Calculated properties

Q: What does r²SCAN give for TiFeSb in F-43m (no spin)?
A: The G is 28.8 GPa and the modulus of elasticity in tension is 81.2 GPa.

Task: estimate the r²SCAN result for the (11-2) surface of NaMgBO3 in C2/c.
Answer: surface energy γ 1.09 J/m^2

Q: What does r2SCAN, against HSE06's band edges give for copper at an interstitial site (Cu_i) in ilmenite-type zinc metagermanate?
A: The deepest defect energy level (above the VBM or below the CBM, whichever is closer) is 1.76 eV.

Q: What does r2SCAN+D4, from the Fermi surface give for LiSb2Te4 in R-3m?
A: The directionally averaged Drude plasma energy is 2.99 eV.

Q: What does r2SCANh give for Be16SnGe15As32 in P-4?
A: The theoretical energy band gap is 1.38 eV.

Task: estimate the r2SCAN+U result for V3ZnO7 in Pnma.
Answer: largest site-resolved magnetic moment 0.73 μB, volume magnetization μ0M 0.26 T and lowest energy among non-FM spin configurations, referenced to FM 1 meV per magnetic atom

Task: estimate the r2SCAN+rVV10 result for ScKTe2 in R-3m.
Answer: heat of formation -1.49 eV/atom

Q: What does G₀W₀@r2SCAN give for CoZr6Cl15 in Im-3m (start: r²SCAN)?
A: The minimum direct gap from r²SCAN-based G₀W₀ is 2.40 eV and the r2SCAN-based G0W0 direct–fundamental gap difference is 0.00 eV.

Q: What does r2SCAN+rVV10 give for ZrCrTe4 in P2/m?
A: The exfoliation energy without dispersion correction is 5.3 meV Å⁻².

Q: What does r²SCAN give for TaAg3Te4 (100) in P-43m?
A: The ionization potential is 4.47 eV.

Q: What does HSE06 give for Sc15Sr16TlO40 in Cm?
A: The theoretical Eg (direct) is 4.39 eV and the theoretical SOC-corrected band gap is 4.37 eV.

Q: What does r²SCAN give for chalcopyrite GaAlAs2 in I-42d?
A: The heat of formation is -0.54 eV/atom.